Q: What does rev-vdW-DF2 give for the CoCl2 adsorbate on Co(0001)?
A: The shortest bond from adsorbate Co to surface Co is 2.26 Å, the shortest bond from adsorbate Cl to surface Co is 2.31 Å and the longest Co-Cl bond length within the adsorbate is 2.18 Å.